First-principles data

crystal & space group & case & functional & remark & result \\
\hline
CaCrF$_6$ & R$\bar{3}$m & constrained to the SrCrF$_6$ lattice & HSE06 & - & magnetic moment per atom 0.2 μ_B/atom \\
Ti4CoPt & P4/mmm & - & r²SCAN & - & formation energy from the elements -0.5 eV/atom \\
Sr$_2$ZrO$_2$Se$_2$ & I4/mmm & - & HSE06 & - & computed smallest valence-to-conduction band gap at the same k-point 2.825 eV; G$_H$ 49.85 GPa; Hill-averaged Young's modulus 122.2 GPa; elastic stiffness c11 197.0 GPa; elastic stiffness c12 80.49 GPa; elastic stiffness c13 24.34 GPa \\
PbBiSbB$_2$O$_7$ & R3 & - & LDA & - & hole conductivity effective mass (directional harmonic mean) 0.682 m_e \\
RuFeCoGa & F$\bar{4}$3m & - & MACE-MPA-0 (machine-learned potential) & - & speed of sound (longitudinal, polycrystalline) 5.968 km/s; transverse wave speed c$_T$ in a polycrystalline solid 3.115 km/s; Debye temperature from elastic constants 442.5 K \\
CuMn$_2$InS$_4$ & I$\bar{4}$2m & - & LDA & doubtful: it includes the strain energy of another functional's geometry & formation energy from the elements -0.6 eV/atom \\
NpAlGa & P6/mmm & P6/mmm atomic arrangement with 40% mixed pairs & LDA & - & magnetic moment per atom 1.1 μ_B/atom \\
Hf$_2$PdSi$_2$ & P4/mbm & - & LDA & doubtful: it includes the strain energy of another functional's geometry & formation energy from the elements -0.9 eV/atom \\
Al$_2$B$_4$SbPAs$_4$ & Cm & - & r2SCAN+rVV10 & doubtful & CBM effective mass 0.32 m_e \\
TaMo2B2 & P4/mbm & +2.4% biaxial strain in the (001) plane & r²SCAN & - & out-of-plane strain ε$_⊥$ for the (001) orientation -1.444 % \\
NaCrSe2 & P-3m1 & at 3 GPa & HSE06 & - & computed VBM–CBM gap 1.5 eV \\
Ni$_7$Al & Fm$\bar{3}$m & - & r²SCAN & - & formation energy from the elements -0.2 eV/atom \\
NaLaNiCuAs$_2$ & P$\bar{6}$m2 & biaxially strained by -0.8% in the (0001) plane & PET-OMat-S (machine-learned potential) & - & E$_{strain}$ 1.511 meV atom⁻¹; ⟨σ$_∥$⟩ (tension positive) -1.495 GPa \\
NpBr$_3$ & P6$_3$/m & biaxially strained by +0.8% in the (0001) plane & r²SCAN & - & largest on-site spin moment 3.977 μB; E$_{strain}$ 0.272 meV atom⁻¹; ⟨σ$_∥$⟩ (tension positive) 0.236 GPa \\
CoPt4Ni3Si4 & Pm & - & PBEsol & - & formation energy from the elements -0.6 eV/atom \\
NaCa$_2$Ga$_4$ & Immm & biaxially strained by -2.25% in the (100) plane & r²SCAN & - & lattice parameter a 4.172 Å; lattice parameter b 4.286 Å; c lattice constant 18.79 Å; ρ 3.776 g/cm³; average nearest-neighbor distance ⟨d$_{NN}$⟩ 2.769 Å; shortest Ca nearest-neighbour distance 3.102 Å \\